First-principles data

[vdW-DF2] hexagonal LaCoNi (#187), neutral antisite Co on the La sublattice, 24-atom simulation cell: density of states within about 0.4 eV of the Fermi level = 1.328 states/eV per atom, spin polarisation near the Fermi level = -23.82 %, net spin moment of the cell = 4.538 μB, largest spin moment on one atom = 1.854 μB
[optB88-vdW] monoclinic Ba₃In₄Ge₂ (#12), neutral In self-interstitial, 27-atom simulation cell: density of states within about 0.4 eV of the Fermi level = 0.416 states/eV per atom